Computed values

C$_{16}$H$_{10}$HgN$_{4}$O$_{2}$ [#2]
functional: HSE06+D3(BJ)
electron band mass: 0.97 m₀

Li2BaSnSTeSe2 [Cm]
functional: TASK
electron band mass: 0.52 m₀

CdZnSe$_{4}$ [#14]
functional: r²SCAN
electron band mass: 0.35 m₀

NaCaAs [F-43m]
functional: PBEsol+D3
electron band mass: 0.20 m₀